First-principles data

When TaOI₃ (tantalum oxytriiodide) (No. 12) is calculated with rVV10, the atomic volume is 31.4 Å³/atom.
When Ti₄PdAg (No. 65) is calculated with MACE-MPA-0 (machine-learned potential), the softest optical mode frequency at q = 0 (negative if unstable) is 94.99 cm-1.
When InGaAl2Sb4 (Amm2) is calculated with PET-OMAD-S (machine-learned potential), the elastic Debye temperature θD is 244.2 K.
We ran LDA on ScZrNi₂ (No. 65) and found that its computed VBM–CBM gap is 0.00 eV.
When PbSi₂Ge₃ (No. 44) is calculated with PET-OMAD-S (machine-learned potential), the atomic volume is 24.1 Å³/atom.
When orthorhombic copper germanium selenide is calculated with r2SCAN+SOC, the computed VBM–CBM gap is 0.00 eV. In the lab, it shows a band gap of 0.78 eV (direct).
When SrPb3O4 (Pm) is calculated with LDA (remark: doubtful: it includes the strain energy of another functional's geometry), the E_mix (ref. PbO and SrO, both Pbcm) is 16.54 meV/atom.
We ran r2SCAN on MgCdHg₂Se₄ (No. 121) (-1.6% uniaxial strain along [100]) (remark: without LO-TO splitting) and found that its ω_max(Γ) is 276 cm-1.
When Sc₄HfZrCo₆ (No. 139) is calculated with MACE-MPA-0 (machine-learned potential), the shear modulus (VRH average) is 58.70 GPa, the aggregate Young's modulus Y (VRH) is 151.8 GPa, the frequency of the highest optical mode at Γ in the computed cell is 261.0 cm-1, the E_mix (ref. Sc₂ZrCo₃ and Sc₂HfCo₃, both P4/mmm) is 0.931 meV/atom, the Poisson's ratio from the Hill-averaged bulk and shear moduli is 0.293 and the longitudinal wave velocity of the polycrystalline aggregate is 5.293 km/s.
We ran PBEsol on Na₃LuO₃ (No. 221) and found that its atomic volume is 13.7 Å³/atom.
We ran PET-MAD-S 1.6 (machine-learned potential) on CaZnO₂ (No. 115) and found that its atomic volume is 13.0 Å³/atom.
We ran PBEsol on Pb₇Se₄Te₃ (No. 160) (remark: doubtful) and found that its harmonic mean of the directional hole effective masses is 0.111 m_e.
When BaZn₂PtAu (No. 107) is calculated with HSE06, the density of states within about 0.2 eV of the Fermi energy is 0.369 states/eV per atom.
When Ba3In2As3P (C2) is calculated with HSE06, the minimum first-shell coordination distance d_min of In is 2.585 angstrom and the longest In bond length in the first coordination shell is 2.730 angstrom.
We ran PBEsol on TiV₂C (No. 63) and found that its electrical resistivity at 300 K is 41.3 μΩ cm.
When TiPt₂S₃Se₃ (No. 8) is calculated with HSE06+D3(BJ), the atomic volume is 19.1 Å³/atom.
We ran rMS-RPBEl on In3SbTe2 (P-3m1) and found that its density of states within about 0.2 eV of the Fermi energy is 0.301 states/eV per atom.
We ran HSE06 on Cu₂CdSiS₂Se₂ (No. 42) and found that its computed direct band gap is 1.885 eV.
When Na₂HgSe₂ (No. 139) (+1.6% biaxial strain in the (001) plane, other dimensions held) is calculated with evGW0@PBEsol, the computed VBM–CBM gap is 2.77 eV.
We ran rMS-RPBEl on alpha-silver gallium oxide (+6.75% shear strain between [1-100] and [11-20]) and found that its energy difference ΔE with respect to the unstrained lattice is 11.47 meV/atom and its shearing stress (τ) is 4.691 GPa.
When hcp iridium (No. 194) is calculated with LDA, the bulk modulus is 402 GPa. In the lab, Ir (phase not stated) shows a bulk modulus of 355 GPa (298 K, isothermal).
We ran PET-OMat-S (machine-learned potential) on Hf2CoN (Cmcm) (remark: doubtful: the cell is unstable against strain in DFT) and found that its shear modulus (VRH average) is 73.70 GPa, its aggregate Young's modulus Y (VRH) is 194.6 GPa, its Poisson's ratio from the Hill-averaged bulk and shear moduli is 0.320, its longitudinal wave velocity of the polycrystalline aggregate is 4.677 km/s, its isotropic aggregate VS is 2.406 km/s and its elastic Debye temperature θD is 332.7 K.
When Cs3AsO4 (P63) is calculated with SevenNet-0 (machine-learned potential), the softest optical mode frequency at q = 0 (negative if unstable) is 34.40 cm-1.
We ran r2SCAN on Cu₂CaSiS₃Se (No. 8) and found that its formation enthalpy is -0.97 eV per atom.
We ran PBEsol on In₃GaSb₄ (No. 121) and found that its softest optical mode frequency at q = 0 (negative if unstable) is 38.85 cm-1, its κl,avg (300 K) is 10.12 W/m-K, its lattice thermal conductivity κ⊥ (normal to c) at 300 K is 10.33 W/m-K, its lattice thermal conductivity κL along c at 300 K is 9.692 W/m-K and its κl,avg (300 K, no isotope scattering) is 10.17 W/m-K.
When In₂BiSbO₈ (No. 71) is calculated with r2SCAN, the atomic volume is 12.8 Å³/atom.
We ran HSE06 on Co2Fe3 (C2/m) (+2.4% biaxial strain in the (001) plane) and found that its net magnetic moment μ is 2.54 μB/atom.
We ran optB88-vdW on AlCl₃ (aluminum chloride) (No. 148) (remark: without LO-TO splitting) and found that its ω_max(Γ) is 433 cm-1.
When ScInN₂ (No. 31) is calculated with LDA (remark: doubtful: it includes the strain energy of another functional's geometry), the formation enthalpy is -1.24 eV per atom.
We ran CAM-B3LYP on cubic mercury telluride (No. 216) (-1.2% biaxial strain in the (001) plane) and found that its computed direct band gap is 2.129 eV, its energy difference ΔE with respect to the unstrained lattice is 2.184 meV/atom and its average in-plane stress (σxx + σyy)/2 (tensile > 0) is -0.699 GPa. Measurements on unstrained HgTe (zincblende, F-43m) find a band gap of 0.0 eV (298 K, zero-gap, direct).
When ZrVO₄ (No. 7) is calculated with r2SCAN+rVV10, the largest on-site spin moment is 0.840 μB.
When RbSnInBr₄Cl₂ (No. 5) (-1.6% biaxial strain in the (001) plane) is calculated with LDA, the energy difference ΔE with respect to the unstrained lattice is 1.228 meV/atom and the average in-plane stress (σxx + σyy)/2 (tensile > 0) is -0.338 GPa.